{"formula": "PdAgSbS₃", "sg": "P2₁2₁2₁", "xc": "r²SCAN shifted to the HSE06 gap", "long-wavelength index of refraction": 3.14, "electronic part of the relative permittivity (εel)": 9.84, "589 nm refractive index": 4.23, "optical birefringence (λ → ∞)": 0.447, "refractive-index anisotropy at 589 nm": 1.308, "direct absorption edge (α = 1 μm⁻¹) [eV]": 1.75}
{"formula": "NpGaSrO₆", "sg": "P-31c", "xc": "r²SCAN shifted to the HSE06 gap", "long-wavelength index of refraction": 2.04, "electronic part of the relative permittivity (εel)": 4.16, "589 nm refractive index": 2.12, "optical birefringence (λ → ∞)": 0.137, "refractive-index anisotropy at 589 nm": 0.161, "V-number": 16}
{"formula": "YTlFr₂F₆", "sg": "Fm-3m", "xc": "r²SCAN shifted to the HSE06 gap", "long-wavelength index of refraction": 1.62, "electronic part of the relative permittivity (εel)": 2.61, "589 nm refractive index": 1.63, "V-number": 47, "direct absorption edge (α = 1 μm⁻¹) [eV]": 6.24, "calculated blueshift of the absorption onset from the bandgap [eV]": 0.30}
{"formula": "AuCuTl₂Cl₆", "sg": "I4/mmm", "xc": "r²SCAN shifted to the HSE06 gap + spin-orbit coupling", "long-wavelength index of refraction": 4.07, "electronic part of the relative permittivity (εel)": 16.6, "optical birefringence (λ → ∞)": 2.463, "refractive-index anisotropy at 589 nm": 1.808, "direct absorption edge (α = 1 μm⁻¹) [eV]": 0.62, "calculated blueshift of the absorption onset from the bandgap [eV]": 0.12}
{"formula": "Ga₃AgAs₂Se₂", "sg": "P-4m2", "xc": "r²SCAN shifted to the HSE06 gap", "long-wavelength index of refraction": 2.99, "electronic part of the relative permittivity (εel)": 8.96, "589 nm refractive index": 3.24, "optical birefringence (λ → ∞)": 0.006, "refractive-index anisotropy at 589 nm": 0.263, "direct absorption edge (α = 1 μm⁻¹) [eV]": 0.99}
{"formula": "LiRbTeCl₆", "sg": "P312", "xc": "r²SCAN+rVV10 shifted to the HSE06 gap", "long-wavelength index of refraction": 1.92, "electronic part of the relative permittivity (εel)": 3.69, "589 nm refractive index": 2.02, "optical birefringence (λ → ∞)": 0.021, "refractive-index anisotropy at 589 nm": 0.029, "V-number": 12}
{"formula": "NpCl₄F", "sg": "I4/m", "xc": "r²SCAN+rVV10 shifted to the HSE06 gap", "long-wavelength index of refraction": 1.90, "electronic part of the relative permittivity (εel)": 3.63, "589 nm refractive index": 1.99, "optical birefringence (λ → ∞)": 0.403, "refractive-index anisotropy at 589 nm": 0.490, "V-number": 12}
{"formula": "K7PbBi2B15O30", "sg": "R32", "xc": "r²SCAN shifted to the HSE06 gap + spin-orbit coupling", "long-wavelength index of refraction": 1.64, "electronic part of the relative permittivity (εel)": 2.69, "589 nm refractive index": 1.67, "optical birefringence (λ → ∞)": 0.016, "refractive-index anisotropy at 589 nm": 0.018, "V-number": 33}
{"formula": "Li2RuH6", "sg": "Immm", "xc": "r²SCAN shifted to the HSE06 gap", "long-wavelength index of refraction": 2.42, "electronic part of the relative permittivity (εel)": 5.84, "589 nm refractive index": 2.60, "optical birefringence (λ → ∞)": 0.514, "refractive-index anisotropy at 589 nm": 0.762, "direct absorption edge (α = 1 μm⁻¹) [eV]": 2.93}
{"formula": "Rb₂GeF₄", "sg": "Cmcm", "xc": "r²SCAN shifted to the HSE06 gap", "long-wavelength index of refraction": 1.54, "electronic part of the relative permittivity (εel)": 2.37, "589 nm refractive index": 1.57, "optical birefringence (λ → ∞)": 0.109, "refractive-index anisotropy at 589 nm": 0.160, "V-number": 19}
{"formula": "Pb₃Tl₂Br₈", "sg": "C2/m", "xc": "r²SCAN shifted to the HSE06 gap + spin-orbit coupling", "long-wavelength index of refraction": 2.15, "electronic part of the relative permittivity (εel)": 4.64, "589 nm refractive index": 2.30, "optical birefringence (λ → ∞)": 0.049, "refractive-index anisotropy at 589 nm": 0.074, "V-number": 9.7}
{"formula": "Cr₂O₅", "sg": "P2₁2₁2₁", "xc": "r²SCAN+U shifted to the HSE06 gap", "long-wavelength index of refraction": 2.49, "electronic part of the relative permittivity (εel)": 6.22, "589 nm refractive index": 3.22, "optical birefringence (λ → ∞)": 0.334, "refractive-index anisotropy at 589 nm": 1.397, "direct absorption edge (α = 1 μm⁻¹) [eV]": 1.93}
{"formula": "TlIrCl6", "sg": "C2", "xc": "r²SCAN+rVV10 shifted to the HSE06 gap", "long-wavelength index of refraction": 2.25, "electronic part of the relative permittivity (εel)": 5.06, "589 nm refractive index": 2.65, "optical birefringence (λ → ∞)": 0.322, "refractive-index anisotropy at 589 nm": 0.811, "direct absorption edge (α = 1 μm⁻¹) [eV]": 2.29}
{"formula": "VCrO₄", "sg": "Imma", "xc": "r²SCAN+U shifted to the HSE06 gap", "long-wavelength index of refraction": 2.53, "electronic part of the relative permittivity (εel)": 6.38, "589 nm refractive index": 2.73, "optical birefringence (λ → ∞)": 0.298, "refractive-index anisotropy at 589 nm": 0.389, "direct absorption edge (α = 1 μm⁻¹) [eV]": 2.62}
{"formula": "AuCs₄I₂Cl", "sg": "P2/m", "xc": "r²SCAN+rVV10 shifted to the HSE06 gap", "long-wavelength index of refraction": 1.79, "electronic part of the relative permittivity (εel)": 3.19, "589 nm refractive index": 1.85, "optical birefringence (λ → ∞)": 0.005, "refractive-index anisotropy at 589 nm": 0.008, "V-number": 17}
{"formula": "Co₂TlLiF₈", "sg": "Cmmm", "xc": "r²SCAN+U shifted to the HSE06 gap", "long-wavelength index of refraction": 1.61, "electronic part of the relative permittivity (εel)": 2.59, "589 nm refractive index": 1.65, "optical birefringence (λ → ∞)": 0.059, "refractive-index anisotropy at 589 nm": 0.072, "direct absorption edge (α = 1 μm⁻¹) [eV]": 2.92}